Computed values

## orthorhombic AlAu2(001) surface (Pnma), 17.7 Å thin film
r²SCAN results
DOS near E_F (about ±0.2 eV): 0.276 states/eV per atom

## Zn4P2BrCl (I-4)
AM05 results
formation energy: -0.40 eV/atom

## monoclinic InB2NSb2 (Cm)
r²SCAN results
remark: doubtful: the average over energy may be far from the value at the Fermi level itself, and can even change the other way
DOS near E_F (about ±0.4 eV): 0.083 states/eV per atom

## Sr2AsI, slab cut parallel to the (11-20) plane, slab thickness of about 9 Å, indexed in the ordered cell, As atoms nearest the surface replaced with Sb
BEEF-vdW results
calculated band gap: 0.91 eV